Cl/Si(100)-(2×1) (1 ML, one Cl per dimer atom), C atom (in C4H12O4Ti; bonded to 3 H and O; one of 4 alike) of reacted Ti(OMe)4 (turned into C4H12ClO4Ti (with Cl from the slab, on Si)), coverage 0.85 per nm² by r2SCAN on r2SCAN+rVV10 geometries (remark: other products may be lower) -> atoms-in-molecules (AIM) charge on C in the ground state 0.48 e, Bader atomic charge q(C) in the core-hole final state, hole charge counted -0.54 e, adsorbate Bader electron gain in the core-hole state (overstates charge transfer) 0.14, range (max − min) of C 1s shifts over like atoms in the initial-state approximation 0.36 eV
Mn-substituted SiGe (F-43m, 3.12% Mn occupancy on the Ge site, 7.3×10²⁰ cm⁻³), ordered alloy, periodic array of neutral dopants, at the undoped r2SCAN lattice, no spin-orbit coupling by HSE06 on r2SCAN geometries (remark: not checked against measurements; the valence band edge is ill-defined) -> mean energy of the second-lowest minority-spin Mn d level in the conduction band relative to the VBM 3.33 eV, lowest energy of the second-lowest minority-spin Mn-d-like band in the conduction band above the valence band maximum 3.33 eV, top of the second-lowest minority-spin Mn d state within the conduction band, measured from the VBM 3.33 eV, occupation of the second-lowest resonant Mn d level in the conduction band, spin-minority channel 0.0 %, fraction on Mn of the second-lowest minority-spin Mn d level in the conduction band 26 %
tetragonal BaTiO3 (space group P4mm), Pt on Ti's site by r2SCAN with HSE06 band edges (remark: the perfect host is probably unstable at 0 K; a charge may not be stable; such peaks were too low in GaN) -> vertical emission energy for radiative electron capture by the +1 state 1.77 eV
ZrSiO4 (space group I41/amd), F on O's site next to interstitial H, charge 0, C1 symmetry, local vibrational mode: the 3rd highest of 4, in a phonon gap by RPBE at r2SCAN's lattice (remark: its lab check passed, but had no case like this) -> harmonic vibrational wavenumber 816 cm^-1